Simulation summary

Q: What does r2SCAN+D3(BJ)-ATM give for bromine at the sulfur position (BrS) (next to 3 Hf) in HfZrS$_2$Se$_2$ (#156) (under +2.4% of biaxial strain in the (0001) plane, 1 in 8)?
A: The theoretical energy gap between occupied and unoccupied states is 0.000 eV.